Calculated properties

LaBiTc2O10 in Pc (gap: HSE06, wavelength: 589, thickness: 500) was studied in r2SCAN with independent particles and HSE06's gap, at 589 nm, where its real part of the refractive index at 589 nm (provided the direct gap exceeds the photon energy) equals 2.25 and its optical birefringence at λ = 589 nm (provided ħω is below the direct bandgap) equals 0.029.

Within r2SCAN with independent particles and HSE06's gap, at 589 nm, Lu₂ZrO₅ in Cmc2₁, no. 36 (gap: HSE06, wavelength: 589, thickness: 500) is found to have a real part of the refractive index at 589 nm (provided the direct gap exceeds the photon energy) of 1.91 and an optical birefringence at λ = 589 nm (provided ħω is below the direct bandgap) of 0.046.

orthorhombic calcium hafnate (gap: G0W0, wavelength: 589, thickness: 500) was studied in r2SCAN with independent particles and G0W0's gap, at 589 nm, where its real part of the refractive index at 589 nm (provided the direct gap exceeds the photon energy) equals 1.93 and its optical birefringence at λ = 589 nm (provided ħω is below the direct bandgap) equals 0.015.

Within r2SCAN+U with independent particles and HSE06's gap, at 589 nm, MgBeTi₂V₂O₈ in C222₁, no. 20 (gap: HSE06, wavelength: 589, thickness: 30) is found to have a real part of the refractive index at 589 nm (provided the direct gap exceeds the photon energy) of 2.97 and an optical birefringence at λ = 589 nm (provided ħω is below the direct bandgap) of 0.234.

PbFCl-type calcium fluorobromide (gap: HSE06, wavelength: 589, thickness: 500) was studied in r2SCAN with independent particles and HSE06's gap, at 589 nm, where its real part of the refractive index at 589 nm (provided the direct gap exceeds the photon energy) equals 1.79 and its optical birefringence at λ = 589 nm (provided ħω is below the direct bandgap) equals 0.065.

calcium metaniobate (CaNb₂O₆) in P3̄, no. 147 (gap: HSE06, wavelength: 589, thickness: 500) was studied in r2SCAN with independent particles and HSE06's gap, at 589 nm, where its real part of the refractive index at 589 nm (provided the direct gap exceeds the photon energy) equals 2.10 and its optical birefringence at λ = 589 nm (provided ħω is below the direct bandgap) equals 0.246.